Calculated properties

When an N atom (bonded to 2 C and Hf, and to Si of the surface) of intact adsorbed Hf(NEtMe)4 on amorphous SiO2 surface at a coverage of 4.1 OH per nm² (coverage 0.69 per nm²) is calculated with PBEsol ΔSCF on r²SCAN+rVV10 geometries (remark: not checked against measurements; one small patch, and a learned potential made the glass; the surface is metastable, as it has a lower form; at best metastable, as a reacted form is lower), the XPS chemical shift of N 1s referenced to N bonded to 2 C and one Hf in TEMAHf vapor is 1.62 eV.